LDA run on CaCu5-type YCo5 finished: magnetic moment = 1.17 Bohr magnetons per atom; vs expt.: saturation moment per atom = 1.37 μB (CaCu5 type, 1.4 K)
PBEsol run on D03 Fe3Ga (110) surface, 8.0 Å thick layer finished: magnetic moment = 1.65 Bohr magnetons per atom
LDA run on Fe2AsCl [P4mm, No. 99], 2D form, 4L finished: magnetic moment = 1.15 Bohr magnetons per atom
vdW-DF run on CoNi2 (0001) surface [P-3m1, No. 164], 6.0 Å thick layer finished: magnetic moment = 1.06 Bohr magnetons per atom
PBE run on CaMnBi2 (100) surface [P4/nmm, No. 129], 9.0 Å thick layer (remark: not the ground state) finished: magnetic moment = 0.74 Bohr magnetons per atom
PBEsol run on Heusler MnCo2Si (110) surface, 5.9 Å thick layer finished: magnetic moment = 1.05 Bohr magnetons per atom
PBEsol run on PdNi3 [Pmmm], (110) surface, 8.3 Å film finished: magnetic moment = 0.60 Bohr magnetons per atom
PBEsol run on face-centered cubic nickel (110) surface, 11.0 Å thick layer finished: magnetic moment = 0.64 Bohr magnetons per atom
PBEsol run on SrCo2As2 [I4/mmm, No. 139] finished: magnetic moment = 0.18 Bohr magnetons per atom
PBEsol run on RhCo [R-3m], (10-10) surface, 3.8 Å film finished: magnetic moment = 1.38 Bohr magnetons per atom
PBEsol run on MgPtMnO4 [Imma, No. 74] finished: magnetic moment = 0.43 Bohr magnetons per atom
LDA run on Fe (iron), film with its surfaces parallel to the (110) planes, with a thickness of about 14 Å finished: magnetic moment = 2.14 Bohr magnetons per atom
LDA run on Pt2Ni, (0001) film, about 13 Å thick ({111} on the underlying cubic axes), with Ir for the outermost Pt (remark: doubtful) finished: magnetic moment = 0.40 Bohr magnetons per atom
PBE run on CoPt2Ni [Pmmm, No. 47] finished: magnetic moment = 0.86 Bohr magnetons per atom
HSE06 run on CrF2 (chromium(II) fluoride) [P21/c, No. 14], (010) face, 6.9 Å thick layer finished: magnetic moment = 1.33 Bohr magnetons per atom
LDA run on Nb3Co3Ni5 [Cm, No. 8] finished: magnetic moment = 0.00 Bohr magnetons per atom